- gas-phase dissociation SeCl(OtBu)⁻ → SeCl + OtBu⁻: ωB97M-V//ωB97X-D3(BJ) (remark: not checked against measurements) energy change on dissociation at 0 K 2.25 eV
- Zn/Si co-substituted wurtzite AlN with cation-site fractions of 16.7% Zn and 16.7% Si, ε = -1% (biaxial), (0001) film, Al32Zn8Si8N48 SQS supercell, collective wurtzite-to-wurtzite inversion via the layered-hexagonal geometry: LDA (remark: the same calculation in r2SCAN+rVV10 missed its lab check; real films switch at far lower fields) intrinsic switching field from the maximum slope of the energy path, forward 45.3 MV/cm, intrinsic coercive field for backward switching, from the steepest slope of the energy path 46.3 MV/cm
- aqueous acid–base equilibrium [NbO(C2H3O2)(OH)2(H2O)2] ⇌ H⁺ + [NbO(C2H3O2)(OH)3(H2O)]⁻, ligand, in any protonation state: acetate: ωB97M-V/SMD//B3LYP-D4 with no outer waters and a literature proton hydration energy (remark: this method missed its lab check; the method's mean absolute error on like measurements is 4.1 log units) acid dissociation exponent at 25 °C 3.1, ΔG°_rxn(25 °C) 17.5 kJ/mol
- the aqueous oxidation of the Ge-Si bond of GeH(OH)2-SiH3 (a cluster model of SiGe) by H2O2, 3 further explicit waters, etchant at 1 mol/L, an alternative to the lowest path found, multistep oxidation: ωB97M-V/SMD//B3LYP-D4 (remark: this method missed its lab check; ωB97M-V's barriers for Ge and SiGe are far above those from measured etch rates) ΔG‡(25 °C, largest rise from reactants or any earlier minimum) 80.6 kJ/mol
- the aqueous cleavage of the Si-O bond of Si(C2H5)(CH3)2-OSiH3 (a cluster model of a silylated oxide or low-k film) by HF2⁻, 3 further explicit waters, etchant at 1 mol/L, associative path: ωB97M-V/C-PCM//B3LYP-D4 (remark: this method missed its lab check) G_rel of the reactant complex (RC) at 25 °C, with the infinitely separated reactants set to zero 32.0 kJ/mol, ΔG‡(TS1) vs. separated reactants (Si–F formation, 25 °C) 93.7 kJ/mol, ΔG(INT) vs. separated reactants (adduct, 25 °C) 84.3 kJ/mol, free-energy change from the separated reactants to the second transition state (Si–O bond scission accompanied by hydrogen transfer) at 25 °C 87.8 kJ/mol, ΔGPC relative to isolated reactants (T = 25 °C) 39.3 kJ/mol
- the reaction Hf(N(CH3)2)3(Cp)* → Hf(N(CH3)2)3* + (Cp)* on Si-terminated HfSi(210) (axes b < c < a): RPBE//rev-vdW-DF2 (remark: this method puts whole depositions too far uphill) reaction energy for separately adsorbed reactants and products -1.31 eV
- hafnon (HfSiO4), substitutional phosphorus on the silicon site complexed with a vacancy on the silicon sublattice (P_Si–V_Si), charge 0, spin 1/2, about C1 symmetry, nucleus: O with 1 Si at 1.63 Å and 2 Hf at 2.13 to 2.23 Å, 2.66 Å from the atom with the most spin: PBEsol on HSE06 geometries (remark: the sign means little, as η is near 1) ¹⁷O quadrupolar coupling constant CQ -2.30 MHz
- indium gallium oxide (amorphous, 1 In per 5 Ga), O atom (bonded to 2 In and 2 Ga; 2.31 Å from the defect) at interstitial H (charge +1; as a hydroxyl; nearest metals Ga at 2.5 Å, In at 2.6 Å, Ga at 2.6 Å, In at 2.6 Å and Ga at 2.7 Å): r2SCAN (remark: such values missed their lab check; a learned potential made the glass) C_Q(¹⁷O) 2.64 MHz, quadrupole asymmetry parameter η 0.71
- wurtzite BeO, argon in an interstitial position (Ar_i): HSE06 dNN(Ar–Be) at q = 0 1.81 Å, dNN(Ar–Be) at q = -2 1.99 Å, dNN(Ar–Be) at q = -4 1.85 Å
- SiMe3Cl adsorbed on fluorinated monoclinic ZrO2(001), with 7.5 bridging F per nm², intact molecule, surface coverage 0.93 nm^-2: r2SCAN+rVV10 (remark: not checked against measurements; at best metastable, as a reacted form is lower in r2SCAN+rVV10) Ead (negative values indicate attraction to the surface) -0.80 eV
- Cu in Fm-3m, solute Bi on the (100) surface, unreconstructed, with the step along [011], on the vicinal (9 -1 1) surface with terraces 11.4 Å wide, one Bi per 7.6 Å of step, with Bi attached to the step as an adatom: PBEsol height relative to the unrelaxed step edge 0.28 Å, lateral distance from the unrelaxed step edge (positive towards the lower terrace) 2.58 Å, d_min(Bi-Cu) 2.68 Å
- β-Si3N4(0001) terminated with 6.0 NH2 and 6.0 NH groups per nm², reaction N-Ta(NH2)2(NMe2)2* + NH3 → N-Ta(NH2)3(NMe2)* + HNMe2 (co-reactant's ligand exchange; following N-H* + Ta(NMe2)5 → N-Ta(NMe2)4* + HNMe2 and then N-Ta(NMe2)4* + NH3 → N-Ta(NH2)(NMe2)3* + HNMe2 and then N-Ta(NH2)(NMe2)3* + NH3 → N-Ta(NH2)2(NMe2)2* + HNMe2; the grafted Ta is bonded to one NH of the surface), computational cell spanning 1.50 nm^2: HSE06-D3(BJ)//r2SCAN+rVV10 with a ωB97M-V cluster correction (remark: not checked against measurements; includes a rearrangement after desorption) energy cost of releasing the product molecule from the surface into the gas phase -0.09 eV
- zinc-blende InP in F-43m, Be on In's site next to P on In's site, charge -1, Cs symmetry, local vibrational mode: the 6th highest of 13 found about its light atoms: r2SCAN (remark: further local modes may be missing; the cell may be too small; may lie within the host's longitudinal optical band) mode kinetic energy fraction on the defect P 0.30, proportion of the vibrational mode's kinetic energy localised on the phosphorus neighbour with the greater share among the 2 at 2.32 Å from the defect's phosphorus 0.24, E_kin(atom)/E_kin(mode) for P at 2.32 Å from the defect P (smaller ratio of 2 such atoms) 0.23, kinetic energy fraction of the mode localized on a P neighbor at 2.24 Å from the defect Be 0.03, vibration angle of the defect's P atom from a ⟨100⟩ direction 5 degrees
- o-HfO2 in #29, substitutional rhodium on the hafnium site (Rh_Hf): HSE06 (remark: less sure for a partly filled d or f shell; the host's gap may be too narrow) E(2−/3−) - E_VBM 4.38 eV, E_CBM - E(2−/3−) 1.72 eV
- freely suspended single-layer graphene, one impact of a neutral 25 eV Cl atom, projectile launched perpendicular to the surface, aimed to miss one top-layer carbon atom by 1.10 Å and another by 1.11 Å, 0 K target, depths taken from the highest host atom, negative above it: r2SCAN molecular dynamics (remark: one trajectory, not a mean) depth z of the projectile 52.9 fs into the simulation -0.58 Å, depth z of the projectile 73 fs into the simulation -1.09 Å, depth z of the projectile 90 fs into the simulation -1.69 Å
- In0.5Ga0.5P(001)-(2×2) surface covered by H, band of the antisymmetric C-H stretch of CH3 bonded to Zn (2 modes per cell) at the reacting site after the step Zn(CH3)2(g) + H* → ZnCH3* + CH4(g) (at a surface P atom; with one H on each dimer), slab model with a cell area of 1.3 nm²: r2SCAN+rVV10 (remark: not checked against measurements; the product may have lower forms) out-of-plane IR intensity per cell 1.4 km/mol
- zinc-blende GaSb, substitutional silicon on the antimony site (Si_Sb), charge -1, Td symmetry, local vibrational mode: the only one, 3-fold degenerate: HSE06 at r2SCAN's lattice harmonic frequency calculated in the 64-atom host supercell with one k-point 364 cm-1
- a-InGaZnO4 terminated by OH at an areal density of 6.9 nm⁻², band of the bend of OH bonded to two Zn (the higher in wavenumber of 2 such; one mode per cell) at the reacting site after the step O-H* + MoO2Cl2 → O-MoO2Cl* + HCl, slab model with a cell area of 1.2 nm²: PBEsol (remark: not checked against measurements; one small patch, and a learned potential made the glass; the product may have lower forms; rough, from few k-points) infrared band strength per cell, summed over the two in-plane axes 770 km/mol
- amorphous indium gallium zinc oxide with an atomic ratio of In:Ga:Zn = 1:3:2, Zn atom (bonded to 6 O; to 5 O without the defect; 3.45 Å from the defect) at interstitial H (charge -1; as a hydroxyl; nearest metals Ga at 2.3 Å, Zn at 2.5 Å, Zn at 3.0 Å, In at 3.2 Å and Zn at 3.4 Å): r2SCAN (remark: such values missed their lab check; a learned potential made the glass; metals trap two of the electrons, and in HSE06 such forms are almost never as stable as charge +1; the sign means little, as η is near 1) electric quadrupole interaction constant C_Q(⁶⁷Zn) -18.0 MHz, quadrupole asymmetry parameter η 0.93
- B1 MgO, substitutional gold on the magnesium site (Au_Mg), overall spin moment 1 μB when the defect charge is 0, 0 μB when it is -1: HSE06 (remark: such barriers missed their lab check, and real ones can be far lower) classical electron-capture energy barrier from the crossing of the configuration-coordinate curves, initial charge 0 0.47 eV, Marcus-theory energy barrier to electron capture, initial charge 0 0.56 eV, Marcus barrier for hole capture in charge state -1 0.76 eV
- anatase TiO2 in #141, substitutional nitrogen on the oxygen site (N_O), overall spin moment 1 μB when the defect charge is 0, 0 μB when it is -1: DD-r2SCAN (remark: one charge is never the lowest (negative U)) E(0/1−) - E_VBM 1.92 eV, E_CBM - E(0/1−) 2.05 eV; vs experiment: TiO2 (phase not stated): defect level above the valence band = 750 meV (for N, acceptor, N 2p states)
- P-stacked heterobilayer of GaSe-structured InS over SnSe2 with the AbC AbbA stacking sequence, stacking sequence read from the bottom up, capital letters denote anions, lattice-matched by strain: optB86b-vdW (remark: not checked against measurements; sensitive to the choice of valence shells) interlayer gap Δz between the interfacial atomic planes 2.949 Å
- gallium zinc oxide (amorphous, 1 Ga per 5 Zn), Ga atom (bonded to 4 O; 3.29 Å from the defect) at an O vacancy (charge +2; the missing O was bonded to 2 Ga and 1 Zn; nearest metals Zn at 2.3 Å, Ga at 2.9 Å, Ga at 2.9 Å, Zn at 3.0 Å and Zn at 3.2 Å): LAK on r2SCAN geometries (remark: such values missed their lab check; a learned potential made the glass; includes a lasting rearrangement of the glass) ⁷¹Ga quadrupolar coupling constant C_Q -21.3 MHz
- Ge in hcp Ru at the symmetric tilt grain boundary with boundary plane (11-24) and rotation axis [1-100], Ru substitutional site, 1.8 Å off the boundary plane, 1 solute/0.65 nm²: r2SCAN (remark: this method missed its lab check) segregation energy relative to a substitutional site in bulk Ru (negative = favorable segregation) -0.26 eV